At the r²SCAN level, Na2O2Zn in P21/c shows a u_rms(Na) along a at 298 K of 0.119 Å, a Na rms displacement from equilibrium along b, ⟨u_b²⟩^(1/2), at 298 K of 0.109 Å, a Na c-axis RMS displacement at 298 K of 0.114 Å, a u_rms(Zn) along a at 298 K of 0.090 Å, a Zn rms displacement from equilibrium along b, ⟨u_b²⟩^(1/2), at 298 K of 0.085 Å and a Zn c-axis RMS displacement at 298 K of 0.096 Å. At the r²SCAN level, Bi2CuO4 in I4cm shows a specific heat at constant volume at 298 K of 0.261 J/g·K.